Computed values

At the DFT-r2SCAN level, an O atom (bonded to 4 In; 3.54 Å from the defect) at interstitial H (charge -1; as a hydroxyl; nearest metals In at 2.8 Å, In at 2.8 Å, In at 3.0 Å, In at 3.0 Å and In at 3.2 Å) in amorphous In-Ga-O with In:Ga = 2:1 (remark: such values missed their lab check; a learned potential made the glass; metals trap two of the electrons, and in HSE06 such forms are almost never as stable as charge +1; includes a lasting rearrangement of the glass) shows a quadrupole coupling C_Q of ¹⁷O of 1.95 MHz and a field-gradient asymmetry η of 0.46. At the LAK on r2SCAN geometries level, an O atom (bonded to 1 In and 2 Ga; 3.20 Å from the defect) (the higher in coupling of 2 such) at an O vacancy (charge 0; the missing O was bonded to 3 Ga; nearest metals Ga at 1.4 Å, Ga at 1.6 Å, Ga at 2.8 Å, Ga at 3.2 Å and Ga at 3.4 Å) in amorphous In-Ga oxide (In:Ga = 1:5) (remark: such values missed their lab check; a learned potential made the glass) shows a quadrupole coupling C_Q of ¹⁷O of 4.97 MHz. At the HSE06 on r2SCAN geometries level, an O atom (bonded to 2 In and 2 Zn; 2.94 Å from the defect) at interstitial H (charge -1; as H on metal; nearest metals Zn at 1.6 Å, In at 2.6 Å, Zn at 2.7 Å, Ga at 3.1 Å and Zn at 3.1 Å) in amorphous In-Ga-Zn oxide (In:Ga:Zn = 5:1:6) (remark: such values missed their lab check; a learned potential made the glass; usually not the lowest form at this charge; includes a lasting rearrangement of the glass) shows a quadrupole coupling C_Q of ¹⁷O of 2.97 MHz. At the LAK on r2SCAN geometries level, an O atom (bonded to 2 Ga and 1 Zn; 2.87 Å from the defect) at interstitial H (charge +1; as a hydroxyl; nearest metals Ga at 2.3 Å, Ga at 2.6 Å, In at 2.8 Å, Zn at 2.9 Å and In at 3.0 Å) in a-InGaZnO<sub>4</sub> (cooling rate 3 K/ps) (remark: such values missed their lab check; a learned potential made the glass; includes a lasting rearrangement of the glass; the sign means little, as η is near 1) shows a quadrupole coupling C_Q of ¹⁷O of -5.32 MHz. According to HSE06 on r2SCAN geometries, an O atom (bonded to 3 In; 3.84 Å from the defect) at interstitial H (charge -1; as H on metal; nearest metals In at 1.8 Å, In at 1.9 Å, In at 2.7 Å, In at 3.0 Å and Zn at 3.2 Å) in a-In–Ga–Zn–O with cation ratio In:Ga:Zn = 3:2:1 (remark: such values missed their lab check; a learned potential made the glass; usually not the lowest form at this charge) has a quadrupole coupling C_Q of ¹⁷O of 6.12 MHz. At the HSE06 on r2SCAN geometries level, an O atom (bonded to 2 Ga and 1 Zn at 1.83 to 1.97 Å) in amorphous Ga-Zn-O with Ga:Zn = 2:1 (defect-free quenched configuration #7) (remark: such values missed their lab check; a learned potential made the glass) shows a quadrupole coupling C_Q of ¹⁷O of 5.50 MHz. At the DFT-r2SCAN level, an O atom (bonded to 2 Ga and 1 Zn; 3.59 Å from the defect) at an O vacancy (charge 0; the missing O was bonded to 2 Ga and 2 Zn; nearest metals Ga at 1.5 Å, Zn at 1.5 Å, Ga at 1.9 Å, Zn at 2.9 Å and Ga at 3.5 Å) in amorphous Ga-Zn-O with Ga:Zn = 1:2 (remark: such values missed their lab check; a learned potential made the glass) shows a quadrupole coupling C_Q of ¹⁷O of -3.75 MHz and a field-gradient asymmetry η of 0.78. At the LAK on r2SCAN geometries level, an O atom (bonded to 2 In and 2 Zn; 3.42 Å from the defect) at an O vacancy with one H 3.5 Å away (charge -1; as H on metal; the missing O was bonded to 1 In and 3 Zn; the metals nearest to the vacant site are Zn at 1.5 Å, Zn at 2.0 Å, Zn at 2.1 Å, In at 2.1 Å and In at 3.5 Å) in amorphous In-Zn-O with In:Zn = 1:3 (remark: such values missed their lab check; a learned potential made the glass; it may ionize in a larger cell; metals trap two of the electrons, and in HSE06 such forms are almost never as stable as charge +1) shows a quadrupole coupling C_Q of ¹⁷O of 1.57 MHz.